HfGeSiN4 [Cm], (001) in-plane biaxial strain of +2.4%, no out-of-plane cell relaxation by GGA-PBE -> average nearest-neighbor distance 1.865 angstrom, smallest first-neighbour distance of hafnium 2.058 angstrom, first-shell Hf bond distance (max.) 2.294 angstrom
Ba2YNbO6 [Fm-3m], +1.5% biaxial strain in the (110) plane, other dimensions held by GGA-PBE -> average nearest-neighbor distance 2.243 angstrom, smallest first-neighbour distance of barium 3.009 angstrom, first-shell Ba bond distance (max.) 3.062 angstrom